First-principles data

According to DFT-r2SCAN, monoclinic Ru4NiGe5 (space group C2/m) has a near-Fermi-level density of states (DOS, window half-width ≈ 0.4 eV) of 0.519 states/eV per atom.